First-principles data

According to r²SCAN, a dilute Mo impurity in CsCl-type ruthenium monosilicide (Pm-3m, No. 221) (remark: it replaces Ru; with a chemical potential of -0.78 eV for the replaced atom) has a heat of solution with respect to the pure elemental solute of 0.07 eV.

According to r²SCAN, a dilute Ir impurity in body-centered tetragonal indium (remark: it replaces In) has a heat of solution with respect to the pure elemental solute of 0.80 eV, a heat of solution ΔH_sol at the solubility limit of 1.97 eV and a solute-induced volume change of -25.3 Å³ per solute atom.

According to r²SCAN, a dilute Ni impurity in FePd2Se2 (Ibam, No. 72) (remark: it replaces Fe; with a chemical potential of -0.19 eV for the replaced atom) has a heat of solution with respect to the pure elemental solute of -0.28 eV.

At the r²SCAN level, a dilute Si impurity in Ta4AlC3 (P6_3/mmc, No. 194) (remark: it replaces Al; with a chemical potential of -0.16 eV for the replaced atom) shows a heat of solution with respect to the pure elemental solute of 0.52 eV.